reaction Mo((CH3)3CN)2(N(CH3)2)2(g) + 3 H2(g) → Mo(s) + 4 HCN(g) + 8 CH4(g)
functional: optB88-vdW//rev-vdW-DF2
remark: this method missed its lab check, putting depositions too far uphill
ΔE$_{rxn}$ (electronic): 2.26 eV
Gibbs reaction energy at 200 °C, all gases at 1 bar each: -3.94 eV
Gibbs reaction energy at 300 °C, all gases at 1 bar each: -5.15 eV
Gibbs reaction energy at 400 °C, all gases at 1 bar each: -6.35 eV

an adlayer of atomic N on Al-terminated θ-CuAl2(001), 1.46 nm² cell
functional: rev-vdW-DF2
remark: the surface itself rearranges; lies above a mixture of thinner and denser layers in rev-vdW-DF2
φ (coverage 2.7 nm⁻²): 4.53 eV
mean atoms-in-molecules (Bader) net charge per adsorbate at 2.7 per square nanometre: -2.31 e
φ (coverage 5.5 nm⁻²): 4.95 eV
mean atoms-in-molecules (Bader) net charge per adsorbate at 5.5 per square nanometre: -2.32 e
φ (coverage 8.2 nm⁻²): 4.26 eV
mean atoms-in-molecules (Bader) net charge per adsorbate at 8.2 per square nanometre: -2.28 e

Ti substituting for Si at the (110) twin boundary in MnP-type NiSi, one solute atom per 0.68 nm²
functional: DFT-PBEsol
remark: not checked against measurements
impurity segregation energy at the most favourable site with respect to a substitutional lattice site in bulk NiSi (negative = exothermic): -0.93 eV

CF$_{2}$⁺ + Cl + 2e⁻ channel in electron ionization of gaseous CF$_{2}$Cl
functional: PBE0-D3(BJ)//ωB97X-D3(BJ)
remark: not checked against measurements
thermochemical threshold at 0 K: 13.52 eV

polar orthorhombic (Pca21) Hf0.5Zr0.5O2 with Ti on 6.25% of the cation sites, (001) film at 0% biaxial strain, one quasi-random Hf15Zr15Ti2O64 cell
functional: r2SCAN+rVV10
effective coordination number of oxygen: 3.4
average bond length of O: 2.126 Å

bond cleavage in SiCl$_{3}$CH$_{3}$* yielding CH$_{3}$* and SiCl$_{3}$* on a hexagonal MoSi$_{2}$(10$\bar{1}$1) surface terminated by Si atoms
functional: harmonic transition-state theory on rev-vdW-DF2
remark: this method missed its lab check on barriers
log₁₀ of the forward rate constant k$_{f}$ (s⁻¹) at 200 °C: -9.2
log₁₀ of the forward rate constant k$_{f}$ (s⁻¹) at 300 °C: -5.2
log₁₀ of the forward rate constant k$_{f}$ (s⁻¹) at 400 °C: -2.5
lg(k$_{rev}$/s⁻¹) at 300 °C, site-normalised, unit coverages: -7.0
log10 of the reactive sticking coefficient at 300 °C: -17.6

gaseous RuF2(NH2)⁻, triplet, anion of: amidodifluororuthenium
functional: r2SCAN-D4//ωB97X-D3(BJ)
remark: the singlet is spin-contaminated, so the true gap is probably about twice this
singlet–triplet splitting ΔE$_{ST}$ (singlet minus triplet, no ZPE): 0.42 eV

the gas-phase ion-pair formation e⁻ + HfO(OH) → HfO⁺ + OH⁻ + e⁻
functional: r2SCAN-D4//ωB97X-D3(BJ)
remark: not checked against measurements
thermochemical threshold at 0 K: 11.13 eV

amorphous SiO$_{2}$ with 4.1 Si-CH$_{3}$ groups/nm², C atom (in C2H5; bonded to 3 H and C) of reacted AlEt3 (split into C4H10Al (on O) and C2H5 (on Si)), surface coverage 0.69 nm⁻²
functional: r2SCAN ΔSCF on r2SCAN+rVV10 geometries
remark: its lab check passed, but had no case like this; one small patch, and a learned potential made the glass; other products may be lower
C 1s core ionization energy (relative to the vacuum level of the surface with no adsorbate, calibrated using one experimental peak): 290.03 eV

amorphous InGaZnO$_{4}$ surface with OH at an areal density of 6.9 nm⁻², surface Zn atom (bonded to 3 O, and to O of the adsorbate; 3.4 Å below the adsorbate-free surface's top heavy atom) beside the adsorbed product of the step O-Zr(NEtMe)3* + H2O → O-Zr(NEtMe)2(OH)* + HNEtMe (earlier: Zr(NEtMe)4 binds at O-H and loses NEtMe as HNEtMe), surface coverage 0.86 nm⁻²
functional: r2SCAN ΔSCF on r2SCAN+rVV10 geometries
remark: its lab check passed, but had no case like this; one small patch, and a learned potential made the glass; the surface is metastable, as it has a lower form; the product may have lower forms
Zn 2p3/2 CLS relative to the substrate component: 0.02 eV
initial-state component of the Zn 2p3/2 binding energy shift with respect to the substrate line: -0.06 eV
relaxation contribution to the Zn 2p3/2 chemical shift with respect to the substrate peak: 0.08 eV

a free-standing (001) film of 6 cation layers cut from polar orthorhombic (Pca21) ZrO2, polar axis c, at -1.5% biaxial strain, with 1 × (OH⁻ added on the positive face and H⁺ added on the negative face) per 26 Å² cell
functional: HSE06 on r2SCAN+rVV10 geometries
remark: this method missed its lab check; sensitive to the arrangement of H; the k-mesh can miss a band edge
ionization energy from the bulk VBM at the positive polar surface: 7.45 eV
ionisation potential from the bulk valence band maximum at the negatively polarised face: 7.87 eV

Si$_{2}$CN$_{4}$ (#41), F$_{i}$ center
functional: DFT-HSE06
remark: the guest may have taken a host atom's site
minimum F–Si interatomic distance in charge state 0: 1.58 Å

clean (110) facet of W, reaction HfCl4 → HfCl4* (between the inhibitors) at a full inhibitor layer of diethyl disulfide (bound by Et2S2 → 2 C2H5S*; 2.7 per nm²), less one molecule per cell,, 1.48 nm² supercell
functional: optB88-vdW//r2SCAN+rVV10
remark: not checked against measurements; the inhibitors move aside, over an unknown barrier
reaction energy to the adsorbed products, relative to the separated reactants: -2.16 eV

NH$_{2}$/NH-terminated β-Si$_{3}$N$_{4}$(0001) (6.0 NH$_{2}$ nm⁻², 6.0 NH nm⁻²), band of the scissor of NH2 bonded to Hf and Si (the higher in wavenumber of 2 such; one mode per cell) at the reacting site after the step N-H* + Hf(OMe)4 → N-Hf(OMe)3* + MeOH, cell area 1.5 nm²
functional: r2SCAN+rVV10
remark: not checked against measurements; the product may have lower forms
infrared intensity per cell for polarization perpendicular to the surface: 18 km/mol

gas-phase ion-pair formation e⁻ + VCl3(NMe2) → VCl2(NMe2)⁺ + Cl⁻ + e⁻
functional: r2SCAN-D4//ωB97X-D3(BJ)
remark: not checked against measurements
thermochemical threshold at 0 K: 7.79 eV

gaseous InH(OMe)⁺, cation of: hydrido(methoxo)indium
functional: ωB97M-V//ωB97X-D3(BJ)
ground-state multiplicity: 1

TiC (#225), random distribution of titanium vacancies, c = 12.0/100 per lattice site, or 24% relative to Ti sites only
functional: LDA on PBEsol geometries
remark: many defects may have changed form on relaxing; some light atoms bonded to each other; not fully relaxed
DOS at E$_{F}$: 0.29 states/(eV atom)

interstitial Mg in amorphous SiBCN containing 8% H, for q = 0, averaged over cells with only the lowest-energy site of each counted
functional: DFT-r2SCAN
remark: the glass is a bond-switching model; the guest binds to a flaw of the glass in some cells
atoms-in-molecules (AIM) charge on Mg: 1.72 e
net spin moment: 0 Bohr magnetons

SiBr$_{3}$CH$_{3}$ adsorbate on the Si termination of TiSi(210) (axis convention b < c < a)
functional: r2SCAN+rVV10//rev-vdW-DF2
remark: the same calculation in rev-vdW-DF2 missed its lab check on binding energies
ΔG$_{ads}$ (harmonic approximation, 200 °C, 10 Pa): 0.51 eV
ΔG$_{ads}$ (harmonic approximation, 300 °C, 10 Pa): 0.76 eV
ΔG$_{ads}$ (harmonic approximation, 400 °C, 10 Pa): 1.01 eV

c-[C(C(CH$_{2}$)$_{2}$)CH(O)CHC(CH$_{2}$)CHCH]* + O* → c-[C(C(CH$_{2}$)$_{2}$)CH(O)CHC(CH)CHCH]* + OH* on Ru(0001)
functional: rev-vdW-DF2
remark: this method missed its lab check
barrier height from the separately adsorbed reactants: 1.99 eV

amorphous Al2O3 with 7.2 OH per nm², dicarbonyl(cyclopentadienyl)cobalt adsorbed, 1.11 nm² cell
functional: r2SCAN+rVV10
remark: includes a surface proton's move; one patch of a glass that a learned potential made; the slab has a lower form
change in surface dipole moment per simulation cell upon adsorption (positive when its positive end faces outward): 0.51 e Å
ΔE$_{ZPE}$ of adsorption: 0.05 eV
entropy change upon adsorption within the harmonic approximation, T = 250 °C, p = 1 bar: -192 J/(mol K)

Cl/Cu(111) at 0.25 ML coverage
functional: DFT-PBEsol
remark: the added element's arrangement is assumed
work function Φ: 5.19 eV

hydroxylated anatase TiO$_{2}$(001) surface (4.7 terminal OH/nm²), Ti atom (in C9H21O3Ti; bonded to 3 O, and to 2 O of the surface) of the adsorbed product of the step O-H* + Ti(OiPr)4 → O-Ti(OiPr)3* + iPrOH, surface coverage 0.78 nm⁻²
functional: r2SCAN ΔSCF on r2SCAN+rVV10 geometries
remark: its lab check passed, but had no case like this; the real surface's full reconstruction is left out; the product may have lower forms; less sure for a transition metal in a compound
Ti 2p3/2 CLS relative to the substrate component: -0.98 eV
initial-state component of the Ti 2p3/2 binding energy shift with respect to the substrate line: -1.46 eV
relaxation contribution to the Ti 2p3/2 chemical shift with respect to the substrate peak: 0.48 eV

Zr segregant at the O-terminated Mo(110)/SiO$_{2}$(0001) coincidence interface (SiO$_{2}$ as α-quartz), interfacial solute density of one atom per 1.19 nm², 17:6 surface cells in coincidence at 4.7°, SiO$_{2}$ side strained by -0.9% and -4.3%
functional: DFT-r2SCAN
remark: not checked against measurements; an idealized interface, with no sites tried inside the SiO2; the partner has distorted
solute segregation energy to the lowest-energy site from a substitutional site in bulk Mo (negative if bound): -1.99 eV

isolated K adatom on an unsupported hBN monolayer
functional: rev-vdW-DF2
remark: not checked against measurements
binding energy of the free neutral atom to the sheet (positive if bound): 0.19 eV

bare Si0.5Ge0.5(100), with buckled dimers (p(2×2)), reaction PCl3 → PCl2* + Cl*, 1.22 nm² cell
functional: r2SCAN+rVV10
remark: one random arrangement of the alloy
d(P–Ge) of the new bond in the product: 2.37 Å
d(Cl–Si) of the new bond in the product: 2.08 Å

aqueous species NbOF(OH)$_{4}$²⁻, octahedral coordination, spin singlet
functional: B3LYP-D4/C-PCM with no outer waters
distance from the most positive H to its bonded O atom: 0.968 Å
ZPE: 143.1 kJ/mol
niobium coordination number (CN): 6

InGaZnO$_{4}$:Ge (R3m, 11.1% substitution on the Zn site, [Ge] = 1.4×10²¹ cm⁻³), Ga and Zn on separate crystal planes, periodically arranged neutral dopants, cell fixed to the undoped r2SCAN one, spin-orbit interaction omitted
functional: DFT-r2SCAN
remark: not checked against measurements
doped-to-undoped band velocity ratio at the Fermi surface, corrected for supercell band folding: 1.05
Fermi-surface spectral weight of the unfolded band: 93 %
proportion of the band's wavefunction weight on Ge sites at E = E$_{F}$: 2.8 %
projection of the pristine host band onto the atom the dopant replaces, at the Fermi surface: 1.1 %

amorphous Na2Si2O5, reaction Na-O + H2O → Na-OH + H-O of one molecule with one Na-O bond, at one 2.2 Å bond picked as typical, with the attacked Na bonded to 6 O, and the leaving O to 1 Si and 3 Na at angles of 93°, 103° and 124° to the bond
functional: transition-state theory on r2SCAN+rVV10
remark: not checked against measurements; a learned potential made the glass; other bonds change too; the search is unsure in glasses with a metal; includes the molecule's move from another atom, where it may react more easily; the attacked bond doesn't fully break; no tunnelling or back reaction
log10 of the reaction rate constant k in s⁻¹ at 400 °C, starting from the molecular precursor state beside the bond: 4.1
log10 of the reaction rate constant k in s⁻¹ at 900 °C, starting from the molecular precursor state beside the bond: 7.9

aqueous oxidation of the Si-H bond of Si(OH)-H on an edge of a ten-atom cage cut from silicon and capped with H, as on a (100) face (a cluster model of silicon) by HO2⁻, microsolvated by 3 additional H2O, c(etchant) = 1 mol/L, oxidation in multiple steps
functional: LC-ωPBE-D3(BJ)/SMD//B3LYP-D4
remark: this method missed its lab check
free energy of activation ΔG$_{act}$ (25 °C, max. rise from reactants or any prior minimum): 81.3 kJ/mol
per-bond log10 TST rate (rate in s⁻¹) for 1 M etchant at T = 25 °C: -1.5

hydrolysis of the In–P bond in the InP cluster model In(OH)$_{2}$(H$_{2}$O)-PH$_{2}$ by H2O in aqueous solution, 1 further explicit water, in pure water, hydrolysis
functional: LC-ωPBE-D3(BJ)/SMD//B3LYP-D4
remark: this method missed its lab check; the metal has fewer neighbors than in many solids, so may react far more easily than its film; the metal may hold too few waters; ωB97M-V's barriers on metals are below measured ones
free energy of activation ΔG$_{act}$ (25 °C, max. rise from reactants or any prior minimum): 82.4 kJ/mol
lg(k/s⁻¹) per bond from Eyring theory in pure H2O at 25 °C: -1.6

w-Al$_{0.83}$Sc$_{0.17}$N:Gd with Gd at 12.5% of cation sites, fully relaxed, single Al$_{34}$Sc$_{8}$Gd$_{6}$N$_{48}$ SQS
functional: r2SCAN+rVV10
crystal density: 4.233 g/cm³
effective polar phonon frequency for E ⊥ c: 583 cm^-1
ω$_{eff}$,∥ of the polar phonons (∥ c): 485 cm^-1